With RPBE, we obtain for Ge impurity at the Σ9 (221)[1-10] symmetric tilt grain boundary in face-centered cubic Rh (one solute atom per 0.87 nm²) (remark: the same calculation in r2SCAN missed its lab check) a solute segregation energy to the lowest-energy site from a substitutional site in bulk Rh (negative if bound) of -0.40 eV.